Calculated properties

According to PBEsol, NaKSe (Cmme) has an electron band mass of 0.24 m0.